First-principles data

When LuAlO$_3$ (lutetium orthoaluminate) (space group Ia$\bar{3}$, #206) is calculated with HSE06, the net moment is 0.0 μB/atom.
When Co1 Mn1 Rh1 Si1 (space group F$\bar{4}$3m, #216) is calculated with PBE, the net moment is 1.2 μB/atom.
We ran r2SCAN+U on Fe1 Mn1 O4 (space group I$\bar{4}$, #82) and found that its net moment is 0.5 μB/atom.
We ran r2SCAN on Al2 K1 Li1 S4 (space group I$\bar{4}$, #82) and found that its net moment is 0.0 μB/atom.
When LaH2F (space group Fm-3m) is calculated with r2SCAN, the net moment is 0.0 μB/atom.
When Cs1 P2 S7 V1 (space group C2, #5) is calculated with r2SCAN, the net moment is 0.0 μB/atom.
We ran PBE on Ru2 S2 Sn1 Te1 (space group Pc, #7) and found that its net moment is 0.0 μB/atom.
When N1 Sc3 Zn1 (space group Pm$\bar{3}$m, #221) is calculated with r2SCAN, the net moment is 0.0 μB/atom.
When Li2 Sc1 Tl1 (space group Fm$\bar{3}$m, #225) is calculated with r2SCAN, the net moment is 0.0 μB/atom.
We ran r2SCAN+U on Rb$_2$MnO$_4$ (rubidium manganate(VI)) (space group C2/m, #12) (remark: the magnetic order is undecided) and found that its net moment is 0.0 μB/atom.
We ran PBEsol on Lu1 Pd2 Th1 (space group Amm2, #38) and found that its net moment is 0.0 μB/atom.
We ran PBE on MgTiOsSi (space group F-43m) and found that its net moment is 0.0 μB/atom.
When Pd1 Sb1 Ti6 (space group Pm$\bar{3}$, #200) is calculated with r2SCAN, the net moment is 0.0 μB/atom.
When LiBaP (space group P63/mmc) is calculated with PBE, the net moment is 0.0 μB/atom.
We ran r2SCAN on ScZr2Si6 (space group Cmcm) and found that its net moment is 0.0 μB/atom.
When Heusler Pd$_2$MnSn is calculated with r2SCAN, the net moment is 1.1 μB/atom. Experiment gives it a saturation moment per atom of 1.05 μB (ground state).
When F4 Mn1 Pb1 (space group Cmc2$_1$, #36) is calculated with PBE, the net moment is 0.0 μB/atom.
When KPF$_6$ (potassium hexafluorophosphate) (space group P$\bar{3}$m1, #164) is calculated with r2SCAN+rVV10, the net moment is 0.0 μB/atom.
When AgBiTe$_2$ (silver bismuth ditelluride) (space group P$\bar{3}$m1, #164) is calculated with r2SCAN+rVV10, the net moment is 0.0 μB/atom.
We ran r2SCAN on B1 Be9 Ni2 (space group R3m, #160) and found that its net moment is 0.0 μB/atom.
We ran PBE on Mg2 Mn1 O6 Ti1 (space group R3, #146) and found that its net moment is 0.3 μB/atom.
We ran r2SCAN on Fe1 Rh2 Zn1 (space group P4/mmm, #123) and found that its net moment is 1.1 μB/atom.
We ran r2SCAN on Ce1 N2 Sr1 (space group R$\bar{3}$m, #166) and found that its net moment is 0.0 μB/atom.
When HgO (mercury oxide) (space group Pm$\bar{3}$m, #221) is calculated with r2SCAN+rVV10, the net moment is 0.0 μB/atom.
When CeNiOs2B2 (space group Cmmm) is calculated with r2SCAN, the net moment is 0.0 μB/atom.
When Ba2 O8 P2 Sr1 (space group R$\bar{3}$m, #166) is calculated with r2SCAN, the net moment is 0.0 μB/atom.
We ran r2SCAN on Gd2 Ge1 Mg1 O6 (space group P2$_1$/c, #14) and found that its net moment is 0.0 μB/atom.
When KNi2Te2 (space group I4/mmm) is calculated with LDA, the net moment is 0.0 μB/atom.
We ran r2SCAN+rVV10 on rock-salt EuSe (space group Fm-3m) and found that its net moment is 3.5 μB/atom. In the lab, it shows a saturation moment per atom of 3.35 μB (0 K).
When I4 Te3 Zr2 (space group Cm, #8) is calculated with r2SCAN+D4, the net moment is 0.0 μB/atom.
We ran PBE0 on B4 Mg3 O9 (space group C2/c, #15) and found that its net moment is 0.0 μB/atom.
When Br2 I3 Ta1 (space group Pmmn, #59) is calculated with r2SCAN+D4, the net moment is 0.0 μB/atom.